According to PBEsol, VZrCN (space group #129) has a ΔHf of -1.12 eV/atom.